First-principles data

Within RPBE, Cl at the Se position paired with O at the Se position (Cl_Se–O_Se) in 2H-WSe2 (2H polytype, at the measured lattice, charge +1, C3v symmetry) is found to have an average distance between the defect O atom and 3 neighboring W atoms of 2.077 Å and an average distance between the defect Cl atom and 3 neighboring W atoms of 2.499 Å.